Simulation summary

Task: estimate the SCAN result for α-B2O3 (starting from the P31 structure).
Answer: formation energy -2.62 eV per atom
When it is measured, the formation enthalpy is -1272.8 kJ/mol, or -2.6383 eV/atom (hexagonal, 298 K).